1. AlN, B_N center, charge +4, B relaxed off the site, like an interstitial beside a vacancy, no free-carrier scattering, 1e20 defects/cm³, averaged over directions: r2SCAN + T-matrix and Boltzmann transport (remark: this method missed its lab check on dopants that give free carriers; the defect's scattering is probably a little low) phonon heat conductivity at a temperature of 200 K 163 W/(m·K), phonon heat conductivity at a temperature of 400 K 88.1 W/(m·K), phonon heat conductivity at a temperature of 600 K 65.2 W/(m·K)
2. Au_6 on clean Ti-terminated TiN(111), lowest flat-lying form: GGA-PBEsol (remark: the slab's magnetism may be an artefact) shortest Au-Au distance in the cluster 2.93 angstrom, shortest distance to a surface Ti atom 2.64 angstrom, Σq_Bader over the cluster atoms -4.35 e, net spin magnetization of the cluster by Hirshfeld partitioning 0.0 μB, binding energy of the cluster to the surface, relative to the free cluster in the same frozen geometry (positive if bound) 16.73 eV
3. alpha-quartz SiO2 [P3221], interstitial Si, net spin 0 μB at charge +4 and 1 μB at charge +3, in a metastable form at charge +3: DD-r2SCAN (remark: one charge is never the lowest (negative U); an unsure charge correction; from an extrapolated curve; such values missed their lab check) structural relaxation energy of the q = +3 state from the atomic positions of the q = +4 state 3.81 eV
4. reaction acac* → CH3C(CH)O* + CH3CO* on Al/Co-terminated CoAl(110), acac: acetylacetonate: harmonic transition-state theory on rev-vdW-DF2 (remark: this method missed its lab check on barriers) log10(k_f/s⁻¹) at 200 °C 7.1, log10(k_f/s⁻¹) at 300 °C 8.2, log10(k_f/s⁻¹) at 400 °C 9.0, log10(k_rev/s⁻¹) at 300 °C, per site at unit coverages 5.8
5. Cu [Fm-3m], [1-10] step on the (110) surface, unreconstructed, one layer high, from the vicinal (3 3 -1) surface with terraces 5.3 Å wide: RPBE on rescaled PBEsol geometries (remark: such dipoles came out smaller than the few measured ones) step-induced dipole moment μ per edge repeat (μ > 0 lowers the work function) -0.030 D
6. otherwise H-covered 4H-SiC(11-20), reaction Br* + H* → HBr(g) (recombinative desorption) at two bonded surface atoms (Si-Br and C-H), 1.07 nm² cell: rev-vdW-DF2//r2SCAN+rVV10 (remark: r2SCAN+rVV10 missed its lab check on barriers; the saddle may be that of another motion) reaction barrier 3.51 eV, reverse barrier from the adsorbed products 0.06 eV, max(E_j − E_i) over all states i and later states j of the reaction path, including the desorbed state 3.78 eV
7. bare m-HfO2(001) surface, ordered monolayer of the phosphonic acid C8H19O3P (R-PO(OH)2 → RPO3H* + H*, R = octyl, H* on a surface anion), 3.79 molecules per nm², 1 per cell: rev-vdW-DF2 (remark: this kind of calculation missed its lab check) height of the monolayer's topmost atom above that of the uncoated surface, excluding hydrogen atoms 8.7 angstrom
8. gaseous YH2, name: yttrium dihydride: ωB97X-D3(BJ) yttrium–hydrogen distance (centre to ligand) 1.969 angstrom, ∠H–Y–H 119 °
9. amorphous InGaZnO4, O atom (bonded to 1 Ga and 3 Zn; 3.35 Å from the defect) at interstitial H (charge -1; as a hydroxyl; nearest metals Ga at 2.4 Å, Ga at 2.5 Å, Ga at 2.7 Å, In at 2.8 Å and Ga at 2.9 Å): r²SCAN (remark: such values missed their lab check; a learned potential made the glass; it may ionize in a larger cell; metals trap two of the electrons, and in HSE06 such forms are almost never as stable as charge +1) electric quadrupole coupling constant C_Q of the O-17 nucleus -3.27 MHz, EFG asymmetry parameter η 0.40
10. V_S+V_S pair on adjacent sites of one surface sublayer in unsupported monolayer 1T-PtS2: rev-vdW-DF2 (remark: not checked against measurements) formation energy in the 0 charge state from α-S 3.70 eV, formation energy of the neutral defect under Pt-rich conditions 2.71 eV, formation energy of the neutral defect under S-rich conditions 3.70 eV
11. gas-phase negative ion formation via e⁻ + CH3CF3 → CF3CH2 + H⁻, parent molecule: 1,1,1-trifluoroethane: PBE0-D3(BJ)//ωB97X-D3(BJ) (remark: not checked against measurements) reaction threshold energy from thermochemistry at 0 K 3.76 eV
12. (2×1)-reconstructed Si(100) carrying one H on every dimer atom, etch step (*Si)2(*SiH)SiH + F(g) → (*Si)2(*SiH)Si• + HF(g) (F• taking H), 1.18 nm² cell: RPBE//r2SCAN+rVV10 (remark: r2SCAN+rVV10 missed its lab check on barriers; no saddle was found; semilocal DFT tends to lower or remove radicals' barriers) largest cumulative energy rise from any state to a later one on the reaction and desorption pathway 0.00 eV